Computed values

The (100) surface of Li2Sn5 [P4/mbm] (10.2 Å film) was studied in vdW-DF-cx, where its surface energy equals 0.69 J/m².